{"compound": "amorphous In-Ga-Zn oxide (In:Ga:Zn = 1:4:1)", "system": "O atom (bonded to 1 In, 1 Ga and 2 Zn; 3.78 Å from the defect) at an O vacancy holding two H (charge +2; as one H on metal and a hydroxyl; the missing O was bonded to 3 Ga; nearest metals Ga at 1.8 Å, Ga at 2.4 Å, Ga at 2.8 Å, Ga at 2.9 Å and Ga at 3.1 Å)", "method": "HSE06 on r2SCAN geometries", "remark": "such values missed their lab check; a learned potential made the glass", "¹⁷O QCC (C_Q) [MHz]": -3.12}
{"compound": "O vacancy with added N near the amorphous Al2O3/amorphous SiO2 interface", "system": "distance from interface 1 into the amorphous Al2O3: 1.2 Å", "method": "HISS", "remark": "one site in one model; includes a wider rearrangement of the stack; not checked against measurements", "N binding energy at fixed charge state q = +1 (free-atom reference, positive = bound) [eV]": 4.66}
{"compound": "CH3OH adsorbed on Ru/Si-terminated CsCl-type RuSi(110)", "method": "detailed balance with unit sticking on rev-vdW-DF2", "remark": "this method missed its lab check on binding energies", "log10 of the desorption rate constant in s⁻¹ at 200 °C": 10.5, "log10 of the desorption rate constant in s⁻¹ at 300 °C": 11.4, "log10 of the desorption rate constant in s⁻¹ at 400 °C": 12.0}
{"compound": "reaction SiCl2I* → SiCl2* + I* on Si-terminated ZrSi2(021) (axes c < a < b)", "method": "r2SCAN+rVV10//rev-vdW-DF2", "remark": "not checked against measurements", "reaction energy relative to isolated adsorbed species, without coadsorbate interactions [eV]": -1.01}
{"compound": "beta-Si3N4", "system": "Ga incorporated on the Si sublattice (GaSi), lowest-energy structure taken separately for each charge", "method": "DD-r2SCAN", "remark": "not checked against measurements", "relaxation volume (charge state -1, electron reservoir at the VBM) [Å^3]": 6.5, "defect relaxation volume in charge state -1 at EF = E_CBM [Å^3]": 4.3, "rate of change of the formation energy with equibiaxial tensile strain in (001), charge -1, Fermi level at the top of the valence band [meV/%]": -154, "strain derivative of the defect formation energy for uniaxial stress along [100] (tensile strain positive), charge state -1, EF at the VBM, minimum over defect orientations [meV/%]": -57, "formation energy change per unit tensile strain under [100] uniaxial stress, highest value over orientations, q = -1, EF at the valence band maximum [meV/%]": -24}
{"compound": "one Cs atom on free-standing pristine monolayer 1T-ZrS2", "method": "HSE06+rVV10 on r2SCAN+rVV10 geometries", "remark": "the same calculation in r2SCAN+rVV10 missed its lab check", "depth of the deepest binding site below the free-atom energy (positive if bound) [eV]": 3.07}
{"compound": "Na5Sn2", "space_group": "R-3m", "system": "r2SCAN structure", "method": "r2SCAN+SOC + Boltzmann transport with a constant mean free path", "remark": "the same calculation in r2SCAN missed its lab check", "apparent carrier concentration from the magnitude of the mean Hall coefficient at 295 K [×10²² cm⁻³]": 0.847, "Hall mobility per nm of mean free path at 295 K [cm²/Vs]": 2.06}
{"compound": "YPd2Ga", "space_group": "Pnma, No. 62", "system": "crystal structure from r²SCAN, lattice constants ordered c < b < a", "method": "r2SCAN+SOC", "Sharvin conductance per unit area through the (001) plane [×10¹⁵ S/m²]": 0.357, "Sharvin conductance per unit area through the (100) plane [×10¹⁵ S/m²]": 0.364, "Sharvin conductance per unit area through the (010) plane [×10¹⁵ S/m²]": 0.560, "Sharvin conductance per unit area through the (110) plane [×10¹⁵ S/m²]": 0.493, "Sharvin conductance per unit area through the (101) plane [×10¹⁵ S/m²]": 0.365, "Sharvin conductance per unit area through the (011) plane [×10¹⁵ S/m²]": 0.461}
{"compound": "cubic diamond (C)", "system": "substitutional Sc (ScC), lowest-energy structure taken separately for each charge", "method": "HSE06", "remark": "the spin is unsure", "lowest diagonal component of the elastic dipole tensor in its principal axes, for charge state +1 and a Fermi level at the valence band edge (positive if it swells the crystal) [eV]": 25.4, "P2 (principal elastic dipole components ordered P1 ≤ P2 ≤ P3, positive = expansive), q = +1, EF = E_VBM [eV]": 33.2, "largest eigenvalue of the defect force-dipole tensor at charge +1, with the Fermi level at the valence band edge (positive when the defect expands the lattice) [eV]": 52.6}
{"compound": "gaseous GeMe(NH2)⁻", "system": "doublet, anion of: amido(methyl)germanium", "method": "ωB97X-D3(BJ)", "remark": "more diffuse functions might bind the anion more; the ion is at best metastable", "zero-point vibrational energy [eV]": 1.631, "lowest harmonic wavenumber ν̃_min [cm⁻¹]": 145, "highest harmonic vibrational frequency [cm⁻¹]": 3594}
{"compound": "P in place of one Nb atom 0.7 Å below the Si-terminated NbSi2(10-12) surface", "system": "P relaxes off the site", "method": "BEEF-vdW on rescaled rev-vdW-DF2 geometries", "remark": "the same calculation in rev-vdW-DF2 missed its lab check on pure metals", "E_subst for P replacing Nb, with μ(P) = E(PH3, gas) − (3/2)E(H2, gas) and μ(Nb) = E(solid Nb) per atom [eV]": 1.58}
{"compound": "2×1 reconstruction of the Si0.5Ge0.5 (100) surface terminated with one hydrogen per dimerized atom", "system": "reaction Ge-H* + HfCl4 → Ge-HfCl3* + HCl, in-plane cell area 1.22 nm²", "method": "HSE06-D3(BJ)//r2SCAN+rVV10", "remark": "r2SCAN+rVV10 missed its lab check on barriers; one random arrangement of the alloy", "barrier height measured from the adsorbed state [eV]": 1.42, "apparent barrier (transition state vs. separated reactants) [eV]": 0.68}